Calculated properties

formula	space group	case	theory	total magnetic moment per cell [μB]	maximum spin magnetic moment on a single atom [μB]
CaCN2	R-3m, No. 166	neutral Cu interstitial (Cu_{i}), 52-atom cell	PBE	1	0.156